First-principles data

Compound  Symmetry  System  Functional  Remark  VBM depth below vacuum [eV]  observed
PtSe2  -  atomically thin sheet  PBE  -  5.73  -
trigonal Te  P3121, no. 152  (0001) face, 11.9 Å slab  r2SCAN+rVV10  -  5.34  Te (P3121): ionisation energy 4.9 eV (photoemission threshold)
Cs2HgO2  I4/mmm  (110) surface, 6.4 Å film  PBE  -  3.47  -
MoCrO5S  Pm, no. 6  atomically thin sheet, 1L  HSEsol  doubtful  8.80  -